α-cristobalite SiO2(101) slab bearing 4.9 single silanols (≡Si-OH) per square nanometer of surface, band of the Si-O stretch of O bonded to Al and Si (mixed with the Al-O stretch of O bonded to Al and Si; one mode per cell) at the reacting site after the step Al-O-H* + Hf(NMe2)4 → Al-O-Hf(NMe2)3* + HNMe2 (earlier: AlMe3 monomer binds at O-H and loses Me as CH4, then H2O replaces the grafted group's Me with OH, releasing CH4 (twice)), 1.6 nm² per periodic cell / r2SCAN+rVV10 (remark: such values missed their lab check in r2SCAN+rVV10; the product may have lower forms) / harmonic vibrational wavenumber ν̃ 1108 cm-1 / harmonic band position after H → D exchange 1110 cm-1
diamond-cubic germanium [Fd-3m, no. 227], C_Ge–Si_Ge, at the measured lattice, charge 0, C3v symmetry, local vibrational mode: the 3rd highest of 4, 2-fold degenerate / r²SCAN / ω_harm 351 cm-1 / harmonic vibrational frequency (64-site supercell, single k-point) 359 cm-1 / harmonic frequency with ¹³C substituted for ¹²C at the defect C atom 351 cm-1 / harmonic vibrational frequency with silicon-30 substituted for the defect's silicon-28 atom 343 cm-1
bare Si(100), with buckled dimers (p(2×2)), band of the antisymmetric Si-C stretch of CH3 bonded to Si (mixed with the rock of CH3 bonded to Si; the lower in wavenumber of 2 such; one mode per cell) at the reacting site after the step SiMe3Cl → SiMe3* + Cl*, 1.2 nm² cell / r2SCAN+rVV10 (remark: the product may have lower forms) / harmonic vibrational wavenumber ν̃ 690 cm-1 / harmonic band position after H → D exchange 544 cm-1
amorphous InGaZnO4 with 6.9 OH per nm², band of the Si-O stretch of O bonded to Ga and Si (one mode per cell) at the reacting site before the step O-H* + O-SiH2(NEt2)* → (O)2SiH2* + HNEt2 (earlier: SiH2(NEt2)2 binds at O-H and loses NEt2 as HNEt2), 1.2 nm² cell / GGA-PBEsol (remark: such values missed their lab check in r2SCAN+rVV10; one small patch, and a learned potential made the glass) / harmonic vibrational wavenumber ν̃ 947 cm-1